DFT results

According to DFT (PBEsol), randomly located iron vacancy defects (V_Fe) in tetragonal iron disilicide (space group P4/mmm) (6.2 defects per 100 lattice sites, i.e. 19% of the Fe sublattice) has a typical Fe–Fe NN distance of 2.64 Å, a typical distance d(Fe–Si) to the closest Si atom of 2.32 Å and a typical Si–Si NN distance of 2.35 Å.